Computed values

CCSD(T)//ωB97X-D3(BJ) run on the gas-phase dissociative electron attachment e⁻ + GeH2(NMe2)2 → GeH(NMe2)2 + H⁻ (remark: not checked against measurements) finished: reaction threshold energy from thermochemistry at 0 K = 2.75 eV
CCSD(T)//ωB97X-D3(BJ) run on gas-phase ion-pair formation e⁻ + MoCl3(OEt) → MoCl3⁻ + OEt⁺ (rearranged) + e⁻ (remark: not checked against measurements) finished: reaction threshold energy from thermochemistry at 0 K = 7.22 eV
CCSD(T)//ωB97X-D3(BJ) run on the gas-phase dissociative electron attachment e⁻ + LaCl2(OiPr) → LaCl(OiPr) + Cl⁻ (remark: not checked against measurements) finished: reaction threshold energy from thermochemistry at 0 K = 1.72 eV
ωB97M-V//ωB97X-D3(BJ) run on gas-phase dissociative electron attachment e⁻ + Mo(vtms)(CO)5 → Mo(vtms)(CO)4⁻ + CO, vtms: vinyltrimethylsilane (remark: not checked against measurements) finished: reaction threshold energy from thermochemistry at 0 K = -0.21 eV
B2GP-PLYP-D3(BJ)//ωB97X-D3(BJ) run on the gas-phase dissociative ionization e⁻ + SbMe2(NHtBu) → SbMe2 + NHtBu⁺ (rearranged) + 2 e⁻ (remark: not checked against measurements) finished: reaction threshold energy from thermochemistry at 0 K = 7.48 eV
ωB97M-V//ωB97X-D3(BJ) run on the gas-phase dissociative electron attachment e⁻ + PCl2(hmds) → PCl(hmds)⁻ + Cl, hmds: bis(trimethylsilyl)amido (remark: not checked against measurements) finished: reaction threshold energy from thermochemistry at 0 K = 2.03 eV
ωB97M-V//ωB97X-D3(BJ) run on gas-phase ion-pair formation e⁻ + Ge(NH2)(dmamp) → Ge(dmamp)⁺ + NH2⁻ + e⁻, dmamp: 1-dimethylamino-2-methyl-2-propoxo (remark: not checked against measurements) finished: reaction threshold energy from thermochemistry at 0 K = 7.97 eV
ωB97M-V//ωB97X-D3(BJ) run on the gas-phase ion-pair formation e⁻ + Co(CO)2(NO)(thf) → Co(CO)(NO)(thf)⁻ (as loosely held pieces) + CO⁺ + e⁻, thf: tetrahydrofuran (remark: not checked against measurements; spin-contaminated) finished: reaction threshold energy from thermochemistry at 0 K = 14.36 eV
r²SCAN-D4//ωB97X-D3(BJ) run on EI channel yielding rearranged C5H7O2⁺ and neutral Pt(OH) from gas-phase Pt(OH)(C5H7O2), with 2 electrons outgoing, acac: acetylacetonato (remark: not checked against measurements) finished: reaction threshold energy from thermochemistry at 0 K = 12.00 eV
CCSD(T)//ωB97X-D3(BJ) run on gas-phase ion-pair formation e⁻ + InF3(SMe2) → InF2(SMe2)⁺ + F⁻ + e⁻ (remark: not checked against measurements) finished: reaction threshold energy from thermochemistry at 0 K = 8.70 eV
B2GP-PLYP-D3(BJ)//ωB97X-D3(BJ) run on gas-phase dissociative electron attachment e⁻ + NbPhF4 → NbPhF3⁻ + F (remark: not checked against measurements; a ground state's spin is unsure) finished: reaction threshold energy from thermochemistry at 0 K = 4.16 eV
CCSD(T)//ωB97X-D3(BJ) run on the gas-phase dissociative ionization e⁻ + GeCl2(OiPr) → GeCl(OiPr) + Cl⁺ + 2 e⁻ (remark: not checked against measurements) finished: reaction threshold energy from thermochemistry at 0 K = 14.69 eV
PBE0-D3(BJ)//ωB97X-D3(BJ) run on gas-phase dissociative ionization e⁻ + MgCp(vinyl) → MgCp + C2H3⁺ + 2 e⁻ (remark: not checked against measurements) finished: reaction threshold energy from thermochemistry at 0 K = 11.62 eV
CCSD(T)//ωB97X-D3(BJ) run on gas-phase dissociative ionization e⁻ + ZnMe2(NCMe) → ZnMe(NCMe)⁺ + CH3 + 2 e⁻, NCMe: acetonitrile (remark: not checked against measurements) finished: reaction threshold energy from thermochemistry at 0 K = 7.97 eV
PBE0-D3(BJ)//ωB97X-D3(BJ) run on the gas-phase dissociative ionization e⁻ + P(NH2)(OtBu)2 → P(OtBu)2 + NH2⁺ + 2 e⁻ (remark: not checked against measurements) finished: reaction threshold energy from thermochemistry at 0 K = 14.56 eV
CCSD(T)//ωB97X-D3(BJ) run on gas-phase dissociative ionization e⁻ + ZnEt2(AsH3) → ZnEt(AsH3)⁺ + C2H5 + 2 e⁻ (remark: not checked against measurements) finished: reaction threshold energy from thermochemistry at 0 K = 8.33 eV